Calculated properties

thermal ALD of Rh on Rh(111) from Rh(EtCp)(chd), then N2O (doses: 10 Pa for 2 s then 100 Pa for 10 s, with 5 s purges, chd: 1,3-cyclohexadiene) was studied in a mean-field microkinetic model on optB88-vdW//rev-vdW-DF2 (worse than guessing on published processes) (remark: this model missed its lab check; the model has no sink for the precursor's carbon, so any that stays limits growth; self-limited growth), where its net Rh growth per cycle (300 °C) equals 2.4 atoms/nm² and its net Rh growth per cycle (400 °C) equals 2.2 atoms/nm².